Task: estimate the Boltzmann equation in r²SCAN, with H's mass set to 5.3 result for α-MgH₂ (P4₂/mnm) (temperature: 300, mass of: H, mass: 5.3).
Answer: relative coherence contribution to the lattice thermal conductivity at 300 K (BTE, r2SCAN, one element's mass changed) 1.41 %, four-phonon scattering fraction for heat-carrying modes at 300 K from the Boltzmann transport equation with r2SCAN and an altered atomic mass for one element 6.7 %, phonon mean free path at 50% cumulative lattice thermal conductivity at 300 K (BTE, r2SCAN, one element's mass changed) 22.4 nm, a-axis lattice thermal conductivity κ_lat at 300 K with mass substitution on one element (r2SCAN, phonon BTE) 14.18 W m-1 K-1, b-direction κph at 300 K from the Peierls–Boltzmann equation at the r²SCAN level, with one element assigned a different atomic mass 14.18 W m-1 K-1 and lattice thermal conductivity along the c axis at 300 K (BTE, r2SCAN, one element's mass modified) 23.90 W m-1 K-1

Task: estimate the Boltzmann equation in r²SCAN, with Hg's mass set to 112.4 result for HgZnTe2 (I-42d) (temperature: 300, mass of: Hg, mass: 112.4).
Answer: relative coherence contribution to the lattice thermal conductivity at 300 K (BTE, r2SCAN, one element's mass changed) 6.67 %, four-phonon scattering fraction for heat-carrying modes at 300 K from the Boltzmann transport equation with r2SCAN and an altered atomic mass for one element 30.6 %, phonon mean free path at 50% cumulative lattice thermal conductivity at 300 K (BTE, r2SCAN, one element's mass changed) 55.9 nm, a-axis lattice thermal conductivity κ_lat at 300 K with mass substitution on one element (r2SCAN, phonon BTE) 1.61 W m-1 K-1, b-direction κph at 300 K from the Peierls–Boltzmann equation at the r²SCAN level, with one element assigned a different atomic mass 1.61 W m-1 K-1 and lattice thermal conductivity along the c axis at 300 K (BTE, r2SCAN, one element's mass modified) 1.72 W m-1 K-1

Task: estimate the Boltzmann equation in r²SCAN, with Zn's mass set to 200.6 result for ZnAl₂GeSb₄ (I4̄2m) (temperature: 300, mass of: Zn, mass: 200.6).
Answer: relative coherence contribution to the lattice thermal conductivity at 300 K (BTE, r2SCAN, one element's mass changed) 0.54 %, four-phonon scattering fraction for heat-carrying modes at 300 K from the Boltzmann transport equation with r2SCAN and an altered atomic mass for one element 13.0 %, phonon mean free path at 50% cumulative lattice thermal conductivity at 300 K (BTE, r2SCAN, one element's mass changed) 299.0 nm, a-axis lattice thermal conductivity κ_lat at 300 K with mass substitution on one element (r2SCAN, phonon BTE) 11.22 W m-1 K-1, b-direction κph at 300 K from the Peierls–Boltzmann equation at the r²SCAN level, with one element assigned a different atomic mass 11.22 W m-1 K-1 and lattice thermal conductivity along the c axis at 300 K (BTE, r2SCAN, one element's mass modified) 9.81 W m-1 K-1

Task: estimate the Boltzmann equation in r²SCAN+rVV10, with Be's mass set to 65.4 result for BeInAsTe (R3m) (temperature: 300, mass of: Be, mass: 65.4).
Answer: relative coherence contribution to the lattice thermal conductivity at 300 K (BTE, r2SCAN, one element's mass changed) 0.45 %, four-phonon scattering fraction for heat-carrying modes at 300 K from the Boltzmann transport equation with r2SCAN and an altered atomic mass for one element 10.7 %, phonon mean free path at 50% cumulative lattice thermal conductivity at 300 K (BTE, r2SCAN, one element's mass changed) 93.2 nm, a-axis lattice thermal conductivity κ_lat at 300 K with mass substitution on one element (r2SCAN, phonon BTE) 12.00 W m-1 K-1, b-direction κph at 300 K from the Peierls–Boltzmann equation at the r²SCAN level, with one element assigned a different atomic mass 12.00 W m-1 K-1 and lattice thermal conductivity along the c axis at 300 K (BTE, r2SCAN, one element's mass modified) 10.40 W m-1 K-1